MACE-MPA-0 (machine-learned potential) run on Ga₈P₅N₃ (space group I4/mmm) finished: formation energy = 0.17 eV/atom
LDA run on Ru₂SnSeS₂(010) surface (space group Pc), t_film = 6.0 Å (remark: doubtful: it includes the strain energy of another functional's geometry) finished: surface energy = 1.37 J/m2